DFT results

Crystal, Space group, System, Method, Remark, Result
"Si–N bond-breaking step in wet etching of silicon nitride by aqueous HF₂⁻ (Si(OH)-NH at one corner of a Si₄(NH)₆ cage cluster, H at the others)", -, "3 additional explicit water molecules, 1 M etchant, associative pathway, not the lowest path found", ωB97M-V/SMD//B3LYP-D4, this method missed its lab check; ωB97M-V's Si-N barriers are far below those from measured etch rates, Δ‡G at 25 °C (greatest increase from the reactants or any preceding local minimum) 39.5 kJ mol⁻¹
"NbN/o-Hf₀.₅Zr₀.₅O₂/NbN stack in short circuit ((001)-oriented Pca2_1 film, Nb-terminated (111) electrodes)", -, "t_FE = 8 cation layers, ordered cations, B1-NbN strained to the FE lattice, abrupt monodomain model, P vs. cubic fluorite", r2SCAN+rVV10, the same calculation in HSE06 missed its lab check; an electrode reconstructed, Φ_n (P pointing away from the interface) 0.97 eV; conduction-band offset from the electrode Fermi level (P toward the interface) 0.32 eV; Φ_p (P pointing away from the interface) 3.62 eV; φ_Bp at the interface where P points from the film into the electrode 4.27 eV
interstitial oxygen near the interface of SiO₂ on Si₃N₄, -, "amorphous Si₃N₄ layer, 2.9 Å away from interface 1, bonded to 2 silicon atom(s) when the charge is +1 and 2 when it is -2", HISS, one site in one model; the glass itself may hold the carrier; includes a wider rearrangement of the stack; the same calculation in HSE06 missed its lab check, thermodynamic transition level ε(+1/0) relative to the valence band maximum of amorphous Si₃N₄ 0.88 eV
MoN, No. 62, "Ni diffusion by exchange with a vacancy, replacing molybdenum, paired with a molybdenum vacancy, with b < c < a", RPBE on r2SCAN geometries, "not checked against measurements; the perfect host can distort, which makes this less sure; activation energies built on it missed their lab check", activation energy for migration in the [010] direction 2.25 eV; upper bound on the 3D migration barrier 2.73 eV; energy of the highest solute–vacancy exchange transition state above the lowest-energy solute–vacancy pair 0.79 eV
CO_ad → C_ad + O_ad on Al/Sc-terminated Al₃Sc(111), -, -, harmonic transition-state theory on r2SCAN+rVV10//rev-vdW-DF2, "the same calculation in rev-vdW-DF2 missed its lab check on barriers; an adsorbed atom has sunk below the surface; no saddle, as the path falls straight to the products", "log10 k_b (s⁻¹ per site, unit coverages) at 300 °C -12.7"
bare tungsten(110), -, "reaction HfCp(NMe2)3 → Hf(C5H5)(NMe2)2* + NMe2* (HfCp(NMe2)3 = (cyclopentadienyl)tris(dimethylamido)hafnium) at a full inhibitor layer of ethanol (bound by EtOH → C2H5O* + ½ H2; 6.7 per nm²), less one molecule per cell,, slab cell with a surface area of 1.48 nm²", optB88-vdW//r2SCAN+rVV10, "not checked against measurements; a product has no bond to the surface, and might desorb; the reference layer relaxed to a lower form", ΔE_rxn (separated reactants → adsorbed products) 1.27 eV
amorphous InGaZnO4 with 6.9 OH per nm², -, "reaction O-H* + TiCl4 → O-TiCl3* + HCl (first ligand exchange), 1.16 nm² cell", r2SCAN+rVV10, one patch of a glass that a learned potential made; other bonds change too, "R(H-Cl) in the transition-state geometry, new bond 1.38 Å; R(Ti-O) in the transition-state geometry, new bond 1.84 Å; TS bond length of the O–H bond that is cleaved 1.53 Å; TS bond length of the Ti–Cl bond that is cleaved 2.76 Å; lower bound on the magnitude of the imaginary frequency at the transition state 268 cm^-1"
splitting of CH₃NC(CH₃)NC* into co-products CH₃CNCH₃* and CN* on the (111) face of copper, -, -, rev-vdW-DF2, -, "d_TS(N-C), breaking bond 1.69 Å; absolute value of the transition-state imaginary frequency, frozen slab 429 cm^-1; net Bader charge on the adsorbate in the activated complex -0.77 e; zero-point energy correction to the forward activation energy -0.09 eV"
reaction of HCl with Ge(SiH₃)(OH)₂–SiH₃ (model compound for SiGe) that cleaves the Ge–Si linkage in aqueous solution, -, "microsolvated by 3 additional H2O, c(preassociated etchant) = 1 mol/L, direct path without an adduct", PBE0-D3(BJ)/SMD//B3LYP-D4, this method missed its lab check, "relative Gibbs energy of the pre-reactive complex (25 °C, separated reactants as zero) 5.5 kJ mol⁻¹; ΔG‡ of the first step (concerted Ge–Cl formation and Ge–Si cleavage) measured from the separated reactants at 25 °C 138.5 kJ mol⁻¹; relative free energy of the post-cleavage intermediate carrying a new group on its center (25 °C, sum of isolated reactants set to zero) 134.6 kJ mol⁻¹; Gibbs free energy of the product complex relative to the separated reactants at 25 °C -13.6 kJ mol⁻¹"
CH₃C(C)C(C)CH₂(a) → CH₂C(C)C(C)CH₂(a) + H(a) on the Ru(0001) surface with a preadsorbed oxygen density of 3.9 atoms/nm², -, lateral cell area: 1.02 nm², harmonic transition-state theory on optB88-vdW//rev-vdW-DF2, "the same calculation in rev-vdW-DF2 missed its lab check on clean surfaces' barriers; the layer rearranges into a higher form than its reference, and a lower one may exist", "log10 k_f(200 °C) in s⁻¹ 2.1; log10 k_f(300 °C) in s⁻¹ 3.9; log10 k_f(400 °C) in s⁻¹ 5.2; log10 k_b (s⁻¹ per site, unit coverages) at 300 °C 6.6"
the (10-14) twin boundary in WC-type WC, -, -, r²SCAN, -, distance from the centre of the largest interstitial void to the nearest atomic nucleus 1.96 Å
OH-terminated amorphous SiO₂ (4.1 OH nm⁻²), -, "band of the bend of OH bonded to Si (mixed with the Si-O stretch of OH bonded to Si; motion of the slab's own bonds; the higher in wavenumber of 2 such; one mode per cell) at the reacting site before the step O-H* + SiH2I2 → O-SiH2I* + HI, A_cell = 1.5 nm²", PBEsol, "not checked against measurements; one small patch, and a learned potential made the glass; less sure, as it couples to atoms that were held", out-of-plane IR intensity per cell 76 km/mol